Calculated properties

compound	space group	system	functional	result
ZnCuSr₂	R3m	in the Ba₂CuZn lattice	rVV10	minimum optical phonon frequency ω_min at the Γ point (imaginary modes negative) 60.72 1/cm
MgCa₅S₆	C2/m	-	r²SCAN	static dielectric constant 12.6